Computed values

| Crystal | Functional | Remark | Result |
|---|---|---|---|
| F-43m AlAs(110) on P-4m2 AlInAs2(100) [zincblende (110)], fit 3 | r²SCAN+rVV10 | this method missed its lab check | hole barrier from AlAs into AlInAs2 -0.43 eV; electron barrier from AlInAs2 into AlAs 0.11 eV |
| tetragonal SrWO4 (101)/InSe (0001) (P-6m2) stack | r²SCAN+rVV10 with HSE06 band edges | - | hole barrier from SrWO4 into InSe -1.20 eV; electron barrier from InSe into SrWO4 3.64 eV |
| cubic Ge (110)/tetragonal InGaAs2 (100) [zincblende (110)] stack | r²SCAN+rVV10 with dielectric-dependent hybrid r²SCAN band edges | not checked against measurements | hole barrier from Ge into InGaAs2 0.40 eV; electron barrier from InGaAs2 into Ge 0.42 eV |
| cubic CdTe (110)/γ-AgI (110) stack | r²SCAN+rVV10 with dielectric-dependent hybrid r²SCAN band edges | not checked against measurements | hole barrier from CdTe into AgI 0.57 eV; electron barrier from AgI into CdTe -0.79 eV |
| tetragonal PbTiO3 (100)/orthorhombic Sb2S3 (101) stack | r²SCAN+rVV10 with HSE06 band edges | - | hole barrier from PbTiO3 into Sb2S3 -1.15 eV; electron barrier from Sb2S3 into PbTiO3 -0.08 eV |
| tetragonal AgGaSe2 (103)/tetragonal AgInSe2 (103) stack | r²SCAN+rVV10 with dielectric-dependent hybrid r²SCAN band edges | not checked against measurements | hole barrier from AgGaSe2 into AgInSe2 -0.03 eV; electron barrier from AgInSe2 into AgGaSe2 0.53 eV |
| trigonal CaI2 (0001)/tetragonal InGaP2 (100) [zincblende (110)] stack | r²SCAN+rVV10 with HSE06 band edges | - | hole barrier from CaI2 into InGaP2 -1.81 eV; electron barrier from InGaP2 into CaI2 0.69 eV |
| tetragonal ZrO2 (001)/orthorhombic Si2N2O (110) stack | r²SCAN+rVV10 with HSE06 band edges | - | hole barrier from ZrO2 into Si2N2O -1.49 eV; electron barrier from Si2N2O into ZrO2 -2.45 eV |
| P-4m2 InGaP2(112) [zincblende (110)] on I-42d ZnSnAs2(110), fit 3 | r²SCAN+rVV10 with dielectric-dependent hybrid r²SCAN band edges | not checked against measurements | hole barrier from InGaP2 into ZnSnAs2 -0.52 eV; electron barrier from ZnSnAs2 into InGaP2 0.75 eV |
| trigonal Te (10-10)/zinc-blende ZnTe (110) stack | r²SCAN+rVV10 with HSE06 band edges | - | hole barrier from Te into ZnTe 0.15 eV; electron barrier from ZnTe into Te -1.47 eV |
| tetragonal BaMoO4 (101)/triclinic CaGe2O5 (10-1) stack | r²SCAN+rVV10 with HSE06 band edges | - | hole barrier from BaMoO4 into CaGe2O5 -1.23 eV; electron barrier from CaGe2O5 into BaMoO4 -0.38 eV |
| Fdd2 Au2O3(010) on P-4m2 InGaSb2(100) [zincblende (110)] | r²SCAN+rVV10 with HSE06 band edges | - | hole barrier from Au2O3 into InGaSb2 -1.33 eV; electron barrier from InGaSb2 into Au2O3 1.06 eV |
| monoclinic Sc2Si2O7 (110)/cubic C (111) stack | r²SCAN+rVV10 with HSE06 band edges | - | hole barrier from Sc2Si2O7 into C -3.25 eV; electron barrier from C into Sc2Si2O7 -2.17 eV |
| tetragonal AlInAs2 (001) [zincblende (100)]/monoclinic NdS2 (100) stack | r²SCAN+rVV10 with HSE06 band edges | 4f levels left out | hole barrier from AlInAs2 into NdS2 1.02 eV; electron barrier from NdS2 into AlInAs2 1.40 eV |
| hexagonal BaNiO3 (10-10)/rhombohedral Sr3P2O8 (0001) stack | r²SCAN+rVV10 with HSE06 band edges | - | hole barrier from BaNiO3 into Sr3P2O8 -0.03 eV; electron barrier from Sr3P2O8 into BaNiO3 -4.37 eV |
| I41/amd ScVO4(110) on I4/mmm Ca4Bi2O(001) | r²SCAN+rVV10 with HSE06 band edges | - | hole barrier from ScVO4 into Ca4Bi2O -4.38 eV; electron barrier from Ca4Bi2O into ScVO4 -1.16 eV |